First-principles data

Calculations on perovskite SrFeO$_{3}$ (uniaxial strain ε = +3% along [001]) with MACE-MPA-0 (machine-learned potential) yield an elastic strain energy of 5.724 meV per atom and a uniaxial stress (+ tensile, − compressive) of 4.919 GPa.

Calculations on SnPbGe4 (space group Imm2) (+4.5% shear strain between [010] and [100]) with PET-OMAD-S (machine-learned potential) yield an elastic strain energy of 2.358 meV per atom and a τ of 0.607 GPa.

Calculations on AgAuS (space group P21/m) (-1% biaxial strain in the (100) plane) with r2SCAN+rVV10 yield an elastic strain energy of 1.028 meV per atom and an average in-plane stress (tensile positive) of -0.735 GPa.

Calculations on TiNBr (space group R$\bar{3}$m) (uniaxial strain ε = -3% along [11$\bar{2}$0]) with r2SCAN+D3(BJ) yield an elastic strain energy of 6.924 meV per atom and a uniaxial stress (+ tensile, − compressive) of -4.689 GPa.

With DFT (r2SCAN), we obtain for Sr$_{2}$TaNbO$_{7}$ (space group Cm) (-4.5% (001) biaxial strain, out-of-plane dimension fixed) an elastic strain energy of 49.77 meV per atom and an average in-plane stress (tensile positive) of -11.16 GPa.

With DFT (r2SCAN), we obtain for In4BAs2PSb2 (space group Cm) (-0.8% biaxial strain in the (001) plane) an elastic strain energy of 1.172 meV per atom and an average in-plane stress (tensile positive) of -0.883 GPa.

With DFT (r2SCAN), we obtain for ordered ZnS$_{0.75}$Te$_{0.25}$ (space group R3m) (uniaxial strain ε = -1.5% along [0001]) an elastic strain energy of 1.737 meV per atom and a uniaxial stress (+ tensile, − compressive) of -1.697 GPa.

Calculations on Al2Ga2SbAs3 (space group Pmm2) (+1.5% biaxial strain in the (001) plane) with DFT (r2SCAN) yield an elastic strain energy of 3.707 meV per atom and an average in-plane stress (tensile positive) of 1.597 GPa.

With rigid-ion Morse (force field), we obtain for LN-type ZnTiO$_{3}$ (under biaxial strain of +1.5% in the (0001) plane) an elastic strain energy of 5.556 meV per atom and an average in-plane stress (tensile positive) of 5.762 GPa.

Calculations on In$_{2}$Al$_{2}$N$_{3}$P (space group Cm) (uniaxial strain ε = +1.5% along [001]) with PET-OMat-S+D3(BJ) (machine-learned potential) yield an elastic strain energy of 1.586 meV per atom and a uniaxial stress (+ tensile, − compressive) of 2.318 GPa.

With DFT (LDA), we obtain for ZrS$_{3}$ (space group P2$_{1}$/m) (under biaxial strain of -3.6% in the (001) plane) an elastic strain energy of 27.17 meV per atom and an average in-plane stress (tensile positive) of -6.587 GPa.

With CHGNet 0.3.0 (machine-learned potential), we obtain for Zr$_{3}$MnO (space group Pm$\bar{3}$m) (uniaxial strain ε = -2% along [110]) an elastic strain energy of 2.041 meV per atom and a uniaxial stress (+ tensile, − compressive) of -1.863 GPa.

Calculations on monoclinic Ga$_{2}$Se$_{3}$ (+1.6% (001) biaxial strain, out-of-plane dimension fixed) with DFT (r2SCAN) yield an elastic strain energy of 3.178 meV per atom and an average in-plane stress (tensile positive) of 1.209 GPa.

Calculations on HgMoO4 (space group C2/c) (-1.2% biaxial strain in the (100) plane) with r2SCAN+SOC yield an elastic strain energy of 1.112 meV per atom and an average in-plane stress (tensile positive) of -1.103 GPa.

Calculations on LiScPtSi (space group F$\bar{4}$3m) (+2% (001) biaxial strain, out-of-plane dimension fixed) with SevenNet-l3i5 (machine-learned potential) yield an elastic strain energy of 7.831 meV per atom and an average in-plane stress (tensile positive) of 3.936 GPa.

With DFT (r2SCAN), we obtain for ordered Si$_{0.5}$Ge$_{0.5}$O$_{2}$ (space group Cc) (under biaxial strain of +0.8% in the (001) plane) an elastic strain energy of 0.415 meV per atom and an average in-plane stress (tensile positive) of 0.533 GPa.